First-principles data

Formula & Symmetry & Method & Maximum local magnetic moment [μB] & J_s [T] & Absolute value of the spin polarization at E_F [%] & Energy gain of the FM state over the most stable alternative spin configuration [meV per magnetic atom] \\
\hline
tetragonal NpNi2Ge2 & I4/mmm & DFT (r2SCAN) & 3.67 & 0.00 & 0.0 & -262 \\